CrTiN2 in R-3m by PBE → magnetization M 0.51 μB/atom
BrEuNSr in No. 186 by r2SCAN (remark: the magnetic order is undecided) → magnetization M 1.75 μB/atom
Al4Cu3O12Y in No. 206 by r2SCAN (remark: the magnetic order is undecided) → magnetization M 0.30 μB/atom
CuNiSi in No. 189 by r2SCAN → magnetization M 0.00 μB/atom
H6Mg2Os in No. 225 by PBE → magnetization M 0.00 μB/atom
Ba3NiO5 in I4/mcm by r2SCAN → magnetization M 0.44 μB/atom
AgBr6Cs2Na in No. 87 by r2SCAN+rVV10 → magnetization M 0.00 μB/atom
InRhS3 in No. 148 by r2SCANh → magnetization M 0.00 μB/atom